{"formula": "Zr2Ir", "sg": "I4/mcm", "xc": "PBEsol with spin–orbit coupling", "plasma energy (a) [eV]": 3.0, "plasma energy (c) [eV]": 3.3}